First-principles data

When a recoiling Al atom in AlAs in F-43m (bonded to 4 As, 144-atom cell at 0 K, kicked along [-1 1 0.2], 43° from pointing at a bonded neighbour, on a line that passes 0.6 Å from the Al atom 4.0 Å ahead, one trajectory after a recoil of 10.9 eV) is calculated with r2SCAN molecular dynamics, the time of maximum potential energy is 139.4 fs, the displacement of the primary knock-on atom from its lattice site at maximum potential energy is 4.87 Å, the d_min(Al–Al) reached in the cell is 2.46 Å, the minimum Al–As distance reached in the cell is 1.93 Å and the d_min(As–As) reached in the cell is 3.08 Å.

We ran r2SCAN molecular dynamics on a recoiling W atom in WS2 (2H polytype, bonded to 6 S, 150-atom cell at 0 K, at r2SCAN+rVV10's lattice, kicked about 3° off the line of one of its bonds, away from that neighbour, 42° from pointing at a bonded neighbour, 47° from the c axis, on a line that passes 1.3 Å from the S atom 3.8 Å ahead, one trajectory after a recoil of 20.6 eV) and found that its time of maximum potential energy is 193.2 fs, its displacement of the primary knock-on atom from its lattice site at maximum potential energy is 3.56 Å, its d_min(S–S) reached in the cell is 2.47 Å, its minimum S–W distance reached in the cell is 2.04 Å and its d_min(W–W) reached in the cell is 2.47 Å.